Calculated properties

Crystal & Space group & observed & Method & Result \\
\hline
GaAl2C & R-3m & - & r2SCAN & bulk modulus 111 GPa \\
LiRhSe2 & P-3m1 & - & r2SCAN & mean electron effective mass 0.51 m_e \\
Ho2Ni2Sn & P4/mbm & - & r2SCAN & plasma frequency 4.14 eV; rms Fermi velocity 4.85 ×10⁵ m/s; resistivity times mean free path 15.0 ×10⁻¹⁶ Ω m²; lowest plasma frequency 3.39 eV; highest plasma frequency 5.35 eV; resistivity times mean free path along best axis 10.1 ×10⁻¹⁶ Ω m² \\
Sr6IrZn2 & P21/c & - & r2SCAN & volume 39.1 Å³/atom \\
WNi4P16 & C2/c & - & r2SCAN & shear modulus 90.4 GPa; Young's modulus 223 GPa; Poisson ratio 0.23; density 4.99 g/cm³; hydrostatic bulk modulus 139 GPa; universal anisotropy index 0.08 \\
BiSiSe3 & R-3 & - & HSE06 & computed least direct gap 1.30 eV; computed band gap with spin-orbit coupling 0.72 eV; computed least direct gap with spin-orbit coupling 0.72 eV \\
Fe4S5 & P4/n & - & r2SCAN+rVV10 & elastic constant (C16) -2.6 GPa \\
C26H36N2O12Zn3 & P-1 & - & r2SCAN+rVV10 & nearest neighbours (H–C) 1.08 Å; nearest neighbours (C–O) 1.23 Å; nearest neighbours (N–C) 1.35 Å; nearest neighbours (C–C) 1.38 Å; nearest neighbours (Zn–O) 1.94 Å \\
Cs2Nd2PaSe6 & C2/m & - & r2SCAN+rVV10 & hole mass (along a) 41 m_e \\
Zr4InC2S & P-6m2 & - & r2SCAN & electrons per atom (filled shells, C 2p) 3.3; band centre from the Fermi level (filled shells, C 2p) -3.33 eV; electrons per atom (filled shells, S 3p) 4.6; band centre from the Fermi level (filled shells, S 3p) -5.06 eV \\
La2AgAuSi2 & P-6m2 & - & r2SCAN & computed band gap 0.00 eV \\
PrH2I & R-3m & - & r2SCAN+rVV10 & nearest neighbours (Pr–H) 2.34 Å; nearest neighbours (Pr–I) 3.22 Å \\
GdFe6Ga6 & Immm & - & r2SCAN & resistivity times mean free path along worst axis 27.8 ×10⁻¹⁶ Ω m²; spin polarisation of current 66 % \\
Am2Ge2O7 & Fd-3m & - & r2SCAN & electron density of states mass 5.8 m_e; effective density of conduction states at 300 K 3.5e+20 per cm³; distance to the next conduction band of its spin 0.14 eV; distance to the conduction bottom of the other spin 0.40 eV; hole mass 6.0 m_e; hole density of states mass 16 m_e \\
C18H16N2O6 & P-1 & - & r2SCAN+rVV10 & distance to the next valence band 0.21 eV \\
Li3YS3 & R-3 & - & HSE06 & computed least direct gap 4.32 eV; computed band gap with spin-orbit coupling 3.97 eV \\
CaYAl4 & F-43m & - & r2SCAN & field gradient Vzz (Ca) 0.00 ×10²¹ V/m²; field gradient Vzz (Y) 0.00 ×10²¹ V/m²; field gradient Vzz (Al) 0.96 ×10²¹ V/m²; field gradient's asymmetry (Al) 0.00; quadrupole coupling size (Al) 3.42 MHz; highest NQR line (Al) 1.02 MHz \\
Cu4NiSi2S7 & P1 & - & r2SCAN shifted to the HSE06 gap & refractive index at long wavelengths 2.88; electronic permittivity 8.29; refractive index at 589 nm 3.49; birefringence at long wavelengths 0.101; birefringence at 589 nm 0.692; onset of direct absorption at 1 per μm 1.61 eV \\
Zr2VGe2 & P4/mbm & - & r2SCAN & nearest neighbours (Ge–Ge) 2.58 Å; nearest neighbours (V–Ge) 2.66 Å; nearest neighbours (Zr–Ge) 2.69 Å \\
IrInSn2 & Cmcm & - & r2SCAN & elastic constant (C11) 157 GPa; elastic constant (C12) 78.6 GPa; elastic constant (C13) 81.0 GPa; elastic constant (C22) 190 GPa; elastic constant (C23) 67.9 GPa; elastic constant (C33) 149 GPa \\
Mg6AuGa2 & P-62m & - & r2SCAN & width of hyperbolic range 0.00 eV; mean interband ε2 from 800 to 2500 nm 55 \\
BaPd5 & P6/mmm & - & r2SCAN & plasma frequency 4.05 eV; rms Fermi velocity 3.67 ×10⁵ m/s; resistivity times mean free path 11.7 ×10⁻¹⁶ Ω m²; lowest plasma frequency 3.65 eV; highest plasma frequency 4.75 eV; resistivity times mean free path along best axis 8.21 ×10⁻¹⁶ Ω m² \\
NH4(HF)4F & I41/a & - & r2SCAN+rVV10 shifted to the HSE06 gap & refractive index at long wavelengths 1.31; electronic permittivity 1.72; refractive index at 589 nm 1.31; birefringence at long wavelengths 0.003; birefringence at 589 nm 0.003; Abbe number 130 \\
Cs2Ce(BO3)2 & R-3m & - & r2SCAN & volume 16.8 Å³/atom \\
Li4Mn3Sn5O16 & Cm & - & r2SCAN+U & Curie Weiss temperature -56 K \\
VPd2Pt8 & C2/m & - & r2SCAN & mean Bader charge (V) 1.48 e; mean Bader charge (Pd) 0.11 e; mean Bader charge (Pt) -0.21 e \\
Ti2NbSi & Cmcm & - & r2SCAN & colour CIELAB (L*) 79; colour CIELAB (a*) 1; colour CIELAB (b*) 3; colour CIELAB (C*) 3 \\
Sc2Pd3Al & P-3m1 & - & r2SCAN & interband ε2 (0.5 eV) 89; interband ε2 (0.75 eV) 46; interband ε2 (1 eV) 30; interband ε2 (1.25 eV) 16; interband ε2 (1.5 eV) 9.6; interband ε2 (2 eV) 5.0 \\
SrNi2In & R-3m & - & r2SCAN & mean Bader basin volume (Sr) 21.4 Å³; mean Bader basin volume (Ni) 19.9 Å³; mean Bader basin volume (In) 25.8 Å³ \\
PdF3 & R-3c & PdF3 (LiSbF6 type, R-3): saturation moment per atom 0.225 μB (4.2 K, magnetization vs 1/H) & r2SCAN & magnetisation 0.23 T; spin polarisation at Fermi level 100 % \\
KGaI2 & Cm & - & r2SCAN + SOC & valence spin splitting 16 meV; valence spin splitting coefficient α 0.36 eV Å; conduction spin splitting 0.00 meV; conduction spin splitting coefficient α 0.14 eV Å \\
Zr2FeRu & P4/mmm & - & r2SCAN & resistivity times mean free path along worst axis 27.7 ×10⁻¹⁶ Ω m² \\